Simulation summary

Q: What does r2SCAN ΔSCF on r2SCAN+rVV10 geometries give for a C atom (in C2H5Ga; bonded to 2 H, C and Ga) of reacted GaEt3 (split into C2H5Ga (on Ta), C2H5 (on Ta), C2H4 (on Ta) and H (on Ta)) on uncovered (110) face of tantalum (coverage 0.81 × 10¹⁴ cm⁻²) (remark: not checked against measurements; other products may be lower)?
A: The initial-state part of the C 1s shift (relative to C bonded to 2 H, C and Ga in gaseous GaEt3, after adding the adsorbate-free surface's work function) is 1.26 eV.

Task: estimate the r2SCAN ΔSCF on r2SCAN+rVV10 geometries result for a C atom (in C6H6N; bonded to N and 2 C) of the adsorbed product of the step OH* + aniline → NHPh* + H2O on hydroxylated hexagonal La$_2$O$_3$(0001) (10.0 OH/nm²) (coverage 0.83 × 10¹⁴ cm⁻²) (remark: not checked against measurements; one of several forms of this termination; the surface is metastable, as it has a lower form; the product may have lower forms).
Answer: initial-state part of the C 1s shift (relative to C bonded to N and 2 C in gaseous aniline) -0.79 eV

Q: What does r2SCAN ΔSCF on r2SCAN+rVV10 geometries give for a C atom (in CHO2; bonded to H and 2 O) of reacted HCOOH (split into CHO2 (on In) and H (on O)) on fluorinated bixbyite In$_2$O$_3$(111) with a bridging fluorine density of 3.4 × 10¹⁴ cm⁻² (coverage 0.56 × 10¹⁴ cm⁻²) (remark: not checked against measurements; other products may be lower)?
A: The initial-state part of the C 1s BE shift, referenced to C bonded to H and 2 O in gaseous HCOOH is 0.60 eV.

Q: What does r2SCAN ΔSCF on r2SCAN+rVV10 geometries give for a C atom (in C2H6N; bonded to 3 H and N; one of 2 alike) of the adsorbed product of the step Sn(NMe2)4 → Sn(NMe2)3* + NMe2* on pristine TiN (100) facet (coverage 0.86 × 10¹⁴ cm⁻²) (remark: not checked against measurements; the product may have lower forms)?
A: The ΔE$_B$(C 1s), initial-state part (vs. C bound to 3 H and N in gas-phase Sn(NMe2)4, adsorbate-free surface WF added) is -0.17 eV.